## ZrSi2 (Cmcm, #63), iron diffusion by exchange with a vacancy, on Zr's site, paired with a Zr vacancy, axes c < a < b
PBEsol on r2SCAN geometries results
remark: not checked against measurements; may not be converged with the cell's size
impurity–vacancy binding energy (positive if attractive): 0.72 eV

## Mo2C (Pbcn, #60), calcium diffusion by exchange with a vacancy, on the Mo site, paired with a V_Mo, axes a < c < b
RPBE on r2SCAN geometries results
remark: not checked against measurements
impurity–vacancy binding energy (positive if attractive): 1.19 eV

## Ru2Al3 (I4/mmm), Fe migration by the vacancy mechanism, on Ru's site, paired with a vacancy of Ru
r²SCAN results
remark: not checked against measurements
impurity–vacancy binding energy (positive if attractive): 0.18 eV

## TaN (P-62m, #189), iron diffusion by exchange with a vacancy, substitutional on the Ta site, paired with V_Ta
PBEsol on r2SCAN geometries results
remark: not checked against measurements; may not be converged with the cell's size
impurity–vacancy binding energy (positive if attractive): -0.23 eV

## TiB2 (P6/mmm, #191), tin diffusion by exchange with a vacancy, substitutional on the Ti site, paired with V_Ti
r²SCAN results
remark: not checked against measurements; may not be converged with the cell's size
impurity–vacancy binding energy (positive if attractive): 0.57 eV

## WC (P-6m2, #187), iron diffusion by exchange with a vacancy, substitutional on the C site, paired with V_C
RPBE on r2SCAN geometries results
remark: not checked against measurements
impurity–vacancy binding energy (positive if attractive): 1.55 eV

## ZrB2 (P6/mmm, #191), chromium diffusion by exchange with a vacancy, substitutional on the Zr site, paired with V_Zr
RPBE on r2SCAN geometries results
remark: not checked against measurements; may not be converged with the cell's size
impurity–vacancy binding energy (positive if attractive): 0.29 eV

## NiSi (Pnma, #62), hafnium diffusion by exchange with a vacancy, Ni-site species + V_Ni pair, cell setting with b < a < c
RPBE on r2SCAN geometries results
remark: not checked against measurements; the host rearranges differently round the pair and the lone vacancy
impurity–vacancy binding energy (positive if attractive): 0.64 eV

## Ta2C (P-3m1, #164), gallium diffusion by exchange with a vacancy, substitutional on the Ta site, paired with V_Ta
r²SCAN results
remark: not checked against measurements
impurity–vacancy binding energy (positive if attractive): 0.71 eV

## Ti5Si3 (P63/mcm, #193), vanadium diffusion by exchange with a vacancy, substitutional on the Ti site, paired with V_Ti
optB86b-vdW on r2SCAN geometries results
remark: not checked against measurements
impurity–vacancy binding energy (positive if attractive): 0.02 eV

## NbAl3 (I4/mmm, #139), bismuth diffusion by exchange with a vacancy, substitutional on the Al site, paired with V_Al
PBEsol on r2SCAN geometries results
remark: not checked against measurements
impurity–vacancy binding energy (positive if attractive): 0.83 eV

## IrO2 (P42/mnm), V migration by the vacancy mechanism, on Ir's site, paired with a vacancy of Ir
r²SCAN results
remark: not checked against measurements
impurity–vacancy binding energy (positive if attractive): 0.87 eV

## NbN (P-6m2), Cd migration by the vacancy mechanism, on Nb's site, paired with a vacancy of Nb
RPBE on r2SCAN geometries results
remark: not checked against measurements
impurity–vacancy binding energy (positive if attractive): 0.61 eV

## MoC (P-6m2, #187), manganese diffusion by exchange with a vacancy, substitutional on the C site, paired with V_C
r²SCAN results
remark: not checked against measurements
impurity–vacancy binding energy (positive if attractive): 0.25 eV

## IrAl (Pm-3m), La migration by the vacancy mechanism, on Ir's site, paired with a vacancy of Ir
RPBE on r2SCAN geometries results
remark: not checked against measurements; may not be converged with the cell's size; the host rearranges differently round the pair and the lone vacancy
impurity–vacancy binding energy (positive if attractive): 0.83 eV

## Ta2AlC (P63/mmc), Zn migration by the vacancy mechanism, on Al's site, paired with a vacancy of Al
optB86b-vdW on r2SCAN geometries results
remark: not checked against measurements
impurity–vacancy binding energy (positive if attractive): -0.05 eV

## TaB2 (P6/mmm, #191), vanadium diffusion by exchange with a vacancy, substitutional on the Ta site, paired with V_Ta
r²SCAN results
remark: not checked against measurements; the ideal crystal is unstable in this method
impurity–vacancy binding energy (positive if attractive): -0.02 eV

## V2AlC (P63/mmc), Pd migration by the vacancy mechanism, on Al's site, paired with a vacancy of Al
optB86b-vdW on r2SCAN geometries results
remark: not checked against measurements
impurity–vacancy binding energy (positive if attractive): -0.10 eV

## WSi2 (I4/mmm, #139), iridium diffusion by exchange with a vacancy, substitutional on the W site, paired with V_W
RPBE on r2SCAN geometries results
remark: not checked against measurements; may not be converged with the cell's size
impurity–vacancy binding energy (positive if attractive): 0.29 eV

## NbSi2 (P6222), Ca migration by the vacancy mechanism, on Si's site, paired with a vacancy of Si
optB86b-vdW on r2SCAN geometries results
remark: not checked against measurements
impurity–vacancy binding energy (positive if attractive): 1.34 eV

## TiAlN2 (I41/amd, #141), cadmium diffusion by exchange with a vacancy, ordered alloy, substitutional on the N site, paired with a N vacancy
RPBE on r2SCAN geometries results
remark: not checked against measurements
impurity–vacancy binding energy (positive if attractive): 1.22 eV

## Mo3Si (Pm-3n, #223), gallium diffusion by exchange with a vacancy, substitutional on the Mo site, paired with V_Mo
RPBE on r2SCAN geometries results
remark: not checked against measurements
impurity–vacancy binding energy (positive if attractive): 0.65 eV

## RuTi (Pm-3m, #221), cadmium diffusion by exchange with a vacancy, substitutional on the Ti site, paired with V_Ti
optB86b-vdW on r2SCAN geometries results
remark: not checked against measurements; may not be converged with the cell's size
impurity–vacancy binding energy (positive if attractive): -0.33 eV

## RuAl (Pm-3m, #221), niobium diffusion by exchange with a vacancy, substitutional on the Al site, paired with V_Al
RPBE on r2SCAN geometries results
remark: not checked against measurements; the vacancy wasn't relaxed in its final electronic state; in the lowest pair an atom of Ru has filled the Al vacancy and left its own site empty
impurity–vacancy binding energy (positive if attractive): -0.04 eV